First-principles data

## AlVO4 (I-4)
r2SCAN results
me* in the ab plane: 5.2 m_0
effective electron mass in the c direction: 4.0 m_0